Simulation summary

We ran HSE06 on NaHSe (No. 40) and found that its cell parameter a is 7.588 Å, its unit-cell edge length b is 6.536 Å and its c-axis length is 6.197 Å.
We ran r2SCAN on Ni4Co3V (No. 139) (remark: doubtful) and found that its cell parameter a is 3.454 Å, its c-axis length is 14.54 Å, its ρ is 8.853 g/cc, its nearest-neighbor distance averaged over all atoms is 2.442 Å and its shortest interatomic distance d_min is 2.442 Å.